Calculated properties

Crystal & System & Method & Remark & Ni 2p3/2 CLS relative to the substrate component [eV] & Ni 2p3/2 core-level shift excluding final-state screening, relative to the same line of the substrate [eV] & Final-state relaxation term in BE(Ni 2p3/2) − BE(substrate Ni 2p3/2) [eV] \\
\hline
bare (010) surface of NiSi (space group Pnma, b < a and b < c) & surface Ni atom (bonded to H and 4 Si, and to B of the adsorbate; 0.2 Å above the adsorbate-free surface's top heavy atom) beside intact adsorbed BH3, coverage 0.89 per nm² & r²SCAN ΔSCF on r²SCAN+rVV10 geometries & its lab check passed, but had no case like this; the thin slab distorts; the surface is metastable, as it has a lower form & -0.64 & -0.66 & 0.02 \\